Simulation summary

Within r2SCAN meta-GGA, $\mathrm{Au_{Zn}}$ (site 2 of 2) in Ge1 Mg1 Rh4 Zn2 [#123] (1 in 8) is found to have a unit cell dimension a of 4.246 Å, a unit-cell parameter c of 6.131 Å, an average of the 8 shortest interatomic distances from the doping site of 2.731 Å and a relative change in volume per atom of 1.474 %.